First-principles data

| formula | system | functional | remark | BE(Zn 2p3/2) relative to E_vac of the surface prior to adsorption (single-line experimental calibration) [eV] |
|---|---|---|---|---|
| ZnO(0001) (wurtzite, hydroxylated, 5.6 bridging OH/nm²) | surface Zn atom (bonded to 3 O, and to Cl of the adsorbate; 1.3 Å below the adsorbate-free surface's top heavy atom) beside reacted SiMe3Cl (split into C3H9Si (on O) and Cl (on Zn)), adsorption density 0.92 nm⁻² | PBEsol ΔSCF on r2SCAN+rVV10 geometries | its lab check passed, but had no case like this; the slab has an unscreened polarization field; the slab's own field lowers the top's lines by roughly 0.2 eV against the substrate's; its calibration, in a metal, may not carry over; other products may be lower | 1024.41 |
| clean amorphous InGaZnO4 surface | surface Zn atom (bonded to 3 O, and to Br of the adsorbate; 1.5 Å below the adsorbate-free surface's top heavy atom; one of 2 alike) beside reacted HBr (split into Br (on Zn) and H (on O)), adsorption density 0.86 nm⁻² | r2SCAN ΔSCF on r2SCAN+rVV10 geometries | its lab check passed, but had no case like this; one small patch, and a learned potential made the glass; its calibration, in a metal, may not carry over; other products may be lower | 1027.48 |